Calculated properties

Within r2SCAN+rVV10, Li4SeBr2 (space group R3m, No. 160) is found to have a magnetic moment of 0.00 μB/atom. Within r2SCAN+rVV10, PdHfS4 (space group P-3m1) is found to have a magnetic moment of 0.00 μB/atom. K2Bi2Ta2WO12 (space group R-3, No. 148) was studied in r2SCAN meta-GGA, where its magnetic moment equals 0.00 μB/atom. Within r2SCAN meta-GGA, Li3Pt3H4 (space group P2/m) is found to have a magnetic moment of 0.00 μB/atom. Within r2SCAN+rVV10, RbNF6 (space group R-3) is found to have a magnetic moment of 0.00 μB/atom. Within r2SCAN meta-GGA, MgHfS2 (space group P63/mmc) is found to have a magnetic moment of 0.00 μB/atom. YbNiC2 (space group Amm2, No. 38) was studied in r2SCAN meta-GGA (remark: the magnetic order is undecided), where its magnetic moment equals 0.09 μB/atom. CaThSbAs (space group R3m, No. 160) was studied in HSE06 hybrid DFT, where its magnetic moment equals 0.00 μB/atom. Within r2SCAN meta-GGA, LaAu3CdIn3 (space group Pmm2, No. 25) is found to have a magnetic moment of 0.00 μB/atom. MgZr4C3 (space group R-3m, No. 166) was studied in r2SCAN meta-GGA, where its magnetic moment equals 0.00 μB/atom. Within r2SCAN meta-GGA, Sr2NH (space group R-3m, No. 166) is found to have a magnetic moment of 0.00 μB/atom. Li2Ti4N5 (space group C2/m, No. 12) was studied in r2SCAN meta-GGA, where its magnetic moment equals 0.00 μB/atom. MgCoRhO4 (space group Imma, No. 74) was studied in r2SCAN meta-GGA, where its magnetic moment equals 0.00 μB/atom. Within r2SCAN meta-GGA, NaCa2BiH2 (space group Cmcm, No. 63) is found to have a magnetic moment of 0.00 μB/atom. Within r2SCAN+rVV10, Y2CI2 (space group R-3m) is found to have a magnetic moment of 0.00 μB/atom. Within r2SCAN+rVV10, UVO5 (space group Pbcm, No. 57) (remark: the magnetic order is undecided) is found to have a magnetic moment of 0.00 μB/atom. Within r2SCAN meta-GGA, Ba2NiO3 (space group Immm) is found to have a magnetic moment of 0.00 μB/atom. NaSbO2 (space group P21, No. 4) was studied in HSE06 hybrid DFT, where its magnetic moment equals 0.00 μB/atom. LiTaO3 (space group Pnna, No. 52) was studied in r2SCAN meta-GGA, where its magnetic moment equals 0.00 μB/atom. Within optB86b-vdW, In4AlF7 (space group I-4, No. 82) is found to have a magnetic moment of 0.00 μB/atom. Within r2SCAN meta-GGA, La(OH)Se (space group P21/m) is found to have a magnetic moment of 0.00 μB/atom. Within r2SCAN meta-GGA, LiMg2In3 (space group Pmma, No. 51) is found to have a magnetic moment of 0.00 μB/atom. AlNCl4 (space group C2/m) was studied in rev-vdW-DF2, where its magnetic moment equals 0.00 μB/atom. KCd2AlO4 (space group I-42m, No. 121) was studied in r2SCAN meta-GGA, where its magnetic moment equals 0.00 μB/atom.